Simulation summary

La2Bi4Sn6O21 [#122] by HSE → calculated energy gap 4.1 eV
Zn5O2F6 [P4332], ion: Mn2+ by r2SCAN+U, scaled to measurement → r2SCAN+U-derived photon energy of Mn(II) emission 2.51 eV
CsSbSe2 [#2] by r2SCAN+rVV10 → compression modulus 18 GPa
AgAu2NbTe4 [#111], H_i by r2SCAN+rVV10, against HSE06's band edges → donor depth below E_c 1.09 eV, acceptor energy level E_A measured from the top of the valence band 0.37 eV, ionization energy of the deepest defect level, measured from the nearer band edge 0.37 eV, H⁺ interstitial formation energy at the valence band edge 1.49 eV